Simulation summary

Ga2SbBi (space group R3m) / revPBE+D3(BJ) (remark: doubtful) / D(E) averaged from about 0.4 eV below to about 0.4 eV above E_F 0.085 states/eV per atom
orthorhombic CGe3Si2Sn2 (space group Pmm2), Ga on the Sn site (next to 2 C), doped with 25% gallium / r²SCAN / D(E) averaged from about 0.4 eV below to about 0.4 eV above E_F 0.139 states/eV per atom
tetragonal intermetallic ScCu2 (space group I4/mmm), Li on the Cu site, site fraction 1/18 / r²SCAN / D(E) averaged from about 0.4 eV below to about 0.4 eV above E_F 0.374 states/eV per atom
cubic copper tin nitride Cu4SnN4 (space group P-43m) / WC / D(E) averaged from about 0.4 eV below to about 0.4 eV above E_F 0.710 states/eV per atom
B2 AlCo / RPBE (remark: doubtful) / D(E) averaged from about 0.4 eV below to about 0.4 eV above E_F 0.464 states/eV per atom
hexagonal barium tantalum sulfide BaTaS3 (space group P63/mmc) / GGA-PBEsol (remark: doubtful) / D(E) averaged from about 0.4 eV below to about 0.4 eV above E_F 0.262 states/eV per atom
Ti2GeSi3 (space group C2), Zr substituting for Ti (next to 3 Ge and 7 Si), 1 in 12 / optB88-vdW / D(E) averaged from about 0.4 eV below to about 0.4 eV above E_F 0.363 states/eV per atom
cubic intermetallic AgPb (space group Pm-3m) / DFT-LDA / D(E) averaged from about 0.4 eV below to about 0.4 eV above E_F 0.319 states/eV per atom / mixing energy relative to Pb and Ag in the Im-3m structure 110.8 meV/atom
MoN (space group P63/mmc) / PBE+U / D(E) averaged from about 0.4 eV below to about 0.4 eV above E_F 0.375 states/eV per atom
titanium diselenide, Zr on the Ti site in a sheet, site fraction 1/12 / GGA-PBE / D(E) averaged from about 0.4 eV below to about 0.4 eV above E_F 0.257 states/eV per atom
monoclinic intermetallic CuAl6 (space group C2/m), neutral O interstitial, periodic cell with 28 atoms / GGA-PBE / D(E) averaged from about 0.4 eV below to about 0.4 eV above E_F 0.365 states/eV per atom
tetragonal nickel monoaluminide (space group P4/mmm), with -1% equibiaxial strain applied parallel to (001) / GGA-PBE / D(E) averaged from about 0.4 eV below to about 0.4 eV above E_F 0.439 states/eV per atom
tetragonal aluminum (space group I4/mmm) / r²SCAN / D(E) averaged from about 0.4 eV below to about 0.4 eV above E_F 0.353 states/eV per atom
trigonal hafnium niobium nitride HfNbN2 (space group P3m1), neutral N vacancy, periodic cell with 36 atoms / GGA-PBE / D(E) averaged from about 0.4 eV below to about 0.4 eV above E_F 0.364 states/eV per atom
tetragonal hafnium germanide Hf2Ge (space group I4/mcm), neutral Hf vacancy, periodic cell with 24 atoms / GGA-PBE / D(E) averaged from about 0.4 eV below to about 0.4 eV above E_F 0.674 states/eV per atom
HfZrH4 (space group C2/m), F substituting for H (6-fold site), 25% F / r²SCAN (remark: doubtful: the average over energy may be far from the value at the Fermi level itself, and can even change the other way) / D(E) averaged from about 0.4 eV below to about 0.4 eV above E_F 0.212 states/eV per atom
orthorhombic hafnium tungsten titanium oxide HfWTi2O8 (space group Cmm2), Bi on the Ti site (site 2 of 2), site fraction 1/4 / GGA-PBEsol (remark: doubtful) / D(E) averaged from about 0.4 eV below to about 0.4 eV above E_F 0.365 states/eV per atom
TaSnS4, sheet / r²SCAN / D(E) averaged from about 0.4 eV below to about 0.4 eV above E_F 0.336 states/eV per atom
α-tantalum hemicarbide, neutral C vacancy, (0001)-oriented, in-plane biaxial strain of -1.5%, supercell size 27 atoms / GGA-PBE / D(E) averaged from about 0.4 eV below to about 0.4 eV above E_F 0.383 states/eV per atom
orthorhombic intermetallic Fe2Ni (space group Immm), Al on the Ni site, site fraction 1/9 / GGA-PBEsol / D(E) averaged from about 0.4 eV below to about 0.4 eV above E_F 1.048 states/eV per atom / spin polarisation near the Fermi level -33.07 % / total magnetic moment per cell 49.63 Bohr magnetons / maximum local spin moment 2.545 Bohr magnetons
rhombohedral intermetallic AgLi5AlSn (space group R3m), In on the Ag site, site fraction 1/4 / GGA-PBEsol / D(E) averaged from about 0.4 eV below to about 0.4 eV above E_F 0.303 states/eV per atom
tetragonal diiron arsenide, neutral As vacancy, periodic cell with 24 atoms / revTPSS / D(E) averaged from about 0.4 eV below to about 0.4 eV above E_F 0.835 states/eV per atom / spin polarisation near the Fermi level -39.86 % / total magnetic moment per cell 30.74 Bohr magnetons / maximum local spin moment 2.692 Bohr magnetons
monoclinic Co2LiO2S2 (space group Cm) / GGA-PBEsol / D(E) averaged from about 0.4 eV below to about 0.4 eV above E_F 0.575 states/eV per atom
Hf2S2SeTe (space group Pm), neutral F interstitial, 24-atom cell / DFT-LDA / D(E) averaged from about 0.4 eV below to about 0.4 eV above E_F 0.173 states/eV per atom
tetragonal Br3PSc2 (space group P4/mmm), S on the P site, site fraction 1/4 / GGA-PBE / D(E) averaged from about 0.4 eV below to about 0.4 eV above E_F 0.281 states/eV per atom
orthorhombic ordered NbW0.5Mo0.5S4 (space group Pmm2), P on the S site (next to 1 Nb and 2 W), site fraction 1/16 / PBE+D3(BJ) / D(E) averaged from about 0.4 eV below to about 0.4 eV above E_F 0.483 states/eV per atom
trigonal intermetallic Pd2AuInSn (space group P3m1), Cd on the Pd site (next to 3 Au, 2 In, 3 Pd and 3 Sn), site fraction 1/12 / r²SCAN / D(E) averaged from about 0.4 eV below to about 0.4 eV above E_F 0.354 states/eV per atom
Nb2CrCo3 (space group P63/mmc) / r²SCAN / D(E) averaged from about 0.4 eV below to about 0.4 eV above E_F 1.138 states/eV per atom
ZrW2 (space group Fd-3m) / BLYP / D(E) averaged from about 0.4 eV below to about 0.4 eV above E_F 0.507 states/eV per atom
rock-salt indium arsenide (space group Fm-3m) / GGA-PBE (remark: doubtful) / D(E) averaged from about 0.4 eV below to about 0.4 eV above E_F 0.519 states/eV per atom
trigonal MoNbS2Se2 (space group P3m1), W on the Mo site, site fraction 1/4 / PBE+D3(BJ) (remark: doubtful) / D(E) averaged from about 0.4 eV below to about 0.4 eV above E_F 0.386 states/eV per atom
trigonal Al2BGaSb4 (space group P3m1), Ge on the Al site (site 1 of 2), site fraction 1/8 / GGA-PBE / D(E) averaged from about 0.4 eV below to about 0.4 eV above E_F 0.130 states/eV per atom